Simulation summary

| formula | space group | system | method | remark | result | experiment |
|---|---|---|---|---|---|---|
| ordered Sn₀.₁Si₀.₉ | I4̄, no. 82 | - | r2SCAN | - | lattice constant a 8.761 Å; lattice constant c 5.548 Å | - |
| Ca₃NiIn₃Ge₂ | P6̄2m, no. 189 | - | HSE06 | - | density of states within about 0.2 eV of the Fermi level 0.200 states/eV per atom | - |
| ordered Sr₀.₅Ca₀.₅PdO₃ | Amm2, no. 38 | - | SG4 | - | volume 11.6 Å³ per atom | - |
| GaB₃N₃P | P3m1, no. 156 | substitutional S on the N site (S_N) (next to 1 B), 16.7% S | r2SCAN | - | computed gap between filled and empty levels 0.000 eV | - |
| LiUN₂ | I4₁/amd, no. 141 | (001) surface plane, 11.0 Å film | HSE06 | doubtful: it includes the strain energy of another functional's geometry | surface energy 0.77 J/m² | - |
| Al₃PAs₂ | P6₃mc, no. 186 | - | HSE06 | - | lattice constant a 3.961 Å; lattice constant c 19.52 Å; density 3.278 g/cm³; mean distance to the nearest neighbour 2.415 Å; shortest distance between two atoms 2.381 Å | - |
| Sc₄Pd₂CuIn | R3̄m, no. 166 | neutral antisite In on the Pd sublattice (In_Pd), 32-atom cell | TM | - | density of states within about 0.4 eV of the Fermi level 0.740 states/eV per atom | - |
| Ca₂AlGeAs | P2₁/m, no. 11 | - | HSE06 | - | computed smallest direct gap 0.343 eV | - |
| cadmium germanium diphosphide chalcopyrite | - | substitutional Co on the Cd site (Co_Cd), 1 in 10 | PBEsol | doubtful | computed widest gap near the Fermi level 0.205 eV | undoped CdGeP2 (I-42d): band gap = 1.8 eV (0 K) |
| Y₅ZrSb₆ | C2/m, no. 12 | (010) surface plane, 19.3 Å film | HSE06 | - | density of states within about 0.2 eV of the Fermi level 0.220 states/eV per atom | - |
| NiSbTe | P2₁3, no. 198 | (001) surface plane, 6.3 Å film | N12 | doubtful: it includes the strain energy of another functional's geometry | surface energy 0.51 J/m² | - |
| anhydrous calcium sulfate | P6₄22, no. 181 | neutral S vacancy (V_S), 54-atom cell | HSE06 | - | computed widest gap near the Fermi level 2.771 eV; computed gap between filled and empty levels 2.771 eV; net spin moment of the cell 2 μB; largest spin moment on one atom 0.391 μB | - |